Simulation summary

formula; space group; case; experimental value; method; remark; result
CoRu2Sc; #123; -; -; LDA; -; net spin moment 0.00 Bohr magnetons per atom
In5Ag3; #8; -; -; PBEsol; doubtful; density of states within about 0.2 eV of the Fermi energy 0.295 states/eV per atom
MgEu2H6; #164; -; -; r²SCAN; -; calculated VBM–CBM gap 0.35 eV
PbNb5; #65; under biaxial strain of -0.5% in the (010) plane; -; r²SCAN+SOC; -; density of states within about 0.2 eV of the Fermi energy 0.775 states/eV per atom
NS3F; #7; -; -; rev-vdW-DF2; doubtful; hole effective mass (harmonic mean over directions) 1.716 m_0
NbTe3; #63; -; -; rVV10; -; compression modulus 42 GPa
Pt2Cu7; P-31m; -; -; r²SCAN; -; formation energy per atom -0.08 eV/atom
Al3InP4S12Se4; P1; -; -; PBEsol; -; conduction-band effective mass 0.74 m_0
ZrHf3S6Se2; #12; -; -; vdW-DF; doubtful; conduction-band effective mass 0.63 m_0
CdSe; #160; -; CdSe (wurtzite, P63mc): band gap 1.75 eV (298 K); B3LYP; -; calculated direct band gap 1.730 eV
Li2Au2La; #139; under biaxial strain of -1.6% in the (001) plane; -; AM05; -; volume 20.1 Å³/atom
CS2; #136; under 4.5 GPa pressure; -; rVV10; -; softest optical mode frequency at q = 0 (negative if unstable) 91.82 1/cm